Ba3HfTi2O9 in P-3m1, trigonal; HISS; theoretical largest spacing between adjacent energy levels near the Fermi level 4.476 eV; theoretical electronic gap between occupied and empty levels 4.476 eV
TiVN in Cmmm, orthorhombic; GFN1-xTB (tight binding); atomic volume 10.5 Å³/atom
D88 Zr5Si3, Cr-for-Zr substitution (Cr_Zr) (8-fold site), 10% Cr; LDA; D(E) averaged from about 0.4 eV below to about 0.4 eV above EF 0.557 states/eV per atom
ordered Sn0.2Ge0.4Si0.4 in Imm2, orthorhombic, neutral Sn vacancy (V_Sn) (site 1 of 2), 30-atom cell, from the pure elements; PET-OMat-S (machine-learned potential); energy of formation 2.24 eV
Cu2As2O7 in C2/c, neutral O vacancy (site 3 of 4), 44-atom cell; HSE (remark: not the ground state); largest atomic shift in the host crystal 0.306 Å
ordered Hf0.2Zr0.8Zn in P4/mmm, tetragonal, Ti-for-Hf substitution (Ti_Hf), 1 in 4; GGA-PBEsol; ΔE_sub 0.08 eV
(100)-oriented Pb2CdS3 surface in Imm2, orthorhombic, 4.2 Å film; r2SCAN+rVV10; ionization potential 5.32 eV
In3GaAs2Sb2 in Amm2; CAM-B3LYP (remark: doubtful); theoretical largest spacing between adjacent energy levels near the Fermi level 1.760 eV; theoretical electronic gap between occupied and empty levels 1.760 eV
BaMgPdAl in R3m, (11-20) surface, 4.5 Å film; HSE; E_vac − EF 3.04 eV
LaRh6Si3Sb in P-6m2, hexagonal, Ge-for-Si substitution (Ge_Si), 1 in 9; PET-OMat-S (machine-learned potential); ΔE_sub 0.46 eV
V5CrPd2 in P-4m2, tetragonal; GGA-PBEsol; formation energy referenced to the Pm-3n phases of V3Pd and Cr3Pd -2.617 meV atom⁻¹; ν_VRH 0.313; polycrystalline longitudinal elastic wave velocity vl 6.241 km s⁻¹; transverse wave speed cT in a polycrystalline solid 3.256 km s⁻¹; elastic Debye temperature θD 458.5 K
MgLa12In3 in P4/mmm, tetragonal; r²SCAN; lattice parameter a 5.099 Å; unit-cell edge length c 20.28 Å